Calculated properties

A Ni substitutional in diamond cubic Si (Fd-3m) (charge -2, spin 1, about C3v symmetry, nucleus: Si with 4 Si at 2.36 to 2.37 Å, 3.8 Å from the atom with the most spin, mean of 6 alike) was studied in r2SCAN on HSE06 geometries, where its local spin population from Voronoi analysis equals 0.036 electrons.